Simulation summary

Formula & System & Theory & Remark & E_act vs. separately adsorbed reactants [eV] \\
\hline
reaction Ru(dmpd)* + O* → Ru(CH3C(CH2)CHC(CH2)CH2)* + OH* on Ru(10-15) & dmpd: 2,4-dimethylpentadienyl & r2SCAN+rVV10//rev-vdW-DF2 & the same calculation in rev-vdW-DF2 missed its lab check & 1.84 \\